Simulation summary

formula & system & functional & remark & result \\
\hline
hydroxylated m-ZrO2(-111) with 4.5 bridging OH/nm² & reaction O-H* + Ru(EtCp)2 → O-Ru(EtCp)* + EtCpH (Ru(EtCp)2 = bis(ethylcyclopentadienyl)ruthenium) at a full inhibitor layer of ethanol (bound by EtOH + OH* → C2H5O* + H2O; 4.5 per nm²), less one molecule per cell,, lateral cell area: 1.33 nm² & optB88-vdW//r²SCAN+rVV10 & not checked against measurements & apparent barrier (transition state vs. separated reactants) 1.18 eV; activation energy from the adsorbed state 2.23 eV; ΔETS, inhibited minus uninhibited surface, each at its best site 0.65 eV; adsorbed-product state energy with respect to the isolated reactants 0.57 eV; ΔEr for non-interacting reactants going to non-interacting products 1.82 eV \\
amorphous InGaO_x (In/Ga = 1/1) & O atom (neighbours Ga at 1.81 Å (which has 4 O), In at 2.06 Å (6 O), In at 2.30 Å (6 O); 2.9 Å from the defect) at an O vacancy (charge 0; the missing O was bonded to 1 In and 2 Ga; nearest metals Ga at 1.6 Å, In at 2.2 Å, Ga at 3.1 Å, Ga at 3.7 Å and In at 3.8 Å) & r2SCAN & not checked against measurements; a learned potential made the glass; with the core hole its sign may differ & initial-state ΔBE(O 1s) vs. the O mean in the defect-free film 0.07 eV; initial-state oxygen 1s core-electron binding energy minus that of the same atom without the defect 0.35 eV \\
amorphous 2:3:1 indium-gallium-zinc oxide & O atom (bonded to 2 Ga and 1 Zn; 1.90 Å from the defect) at interstitial H (charge +1; as a hydroxyl; nearest metals Ga at 2.4 Å, Ga at 2.5 Å, Ga at 2.8 Å, Ga at 2.8 Å and In at 3.2 Å) & HSE06 on r²SCAN geometries & such values missed their lab check; a learned potential made the glass & ¹⁷O quadrupole coupling constant (C_Q) -3.97 MHz \\
gas-phase dissociation TaF5(PMe3)⁻ → TaF5⁻ + PMe3 & - & ωB97M-V//ωB97X-D3(BJ) & not checked against measurements & dissociation energy (T = 0 K) 0.70 eV \\